According to r2SCAN+rVV10, one Nb atom on free-standing monolayer h-BN with a 21.8° tilt boundary of pentagons and heptagons, with N-N bonds (at the transition state for passing through) (remark: the highest hop lies on one face, not in the crossing) has a height above the sheet's mid-plane of 2.33 Å, a Bader charge of Nb of 0.32 e, a Hirshfeld moment of Nb of 4.13 μB, a net spin moment of 5 μB, a shortest Nb-N distance of 2.23 Å and a deformation energy of the sheet of 0.90 eV.

At the r2SCAN+rVV10 level, lone cadmium adatom on suspended monolayer 1H-WS2 with one W and three of its coordinating S atoms missing, cut from the upper surface (adsorbed from above) (remark: this method missed its lab check) shows a height above the sheet's mid-plane of 1.17 Å.